low-density non-crystalline InGaZnO$_{4}$ (mass density 4.75 g/cm³), hydroxyl's O at interstitial H (charge -1; with two electrons trapped on metals)
functional: LAK ΔSCF on r2SCAN geometries
remark: a learned potential made the glass; without the cell's charged background, about 0.2 eV higher per unit of positive charge; some sites may ionize in a larger cell; some sites include a lasting rearrangement of the glass; most sites are probably less stable than at charge +1
chemical shift of the O 1s binding energy with respect to its average in the defect-free film, averaged over the 6 O atoms bound to 1 In and 1 Zn: 0.68 eV
chemical shift of the O 1s binding energy with respect to its average in the defect-free film, averaged over the 3 O atoms bound to 1 In and 2 Zn: 1.73 eV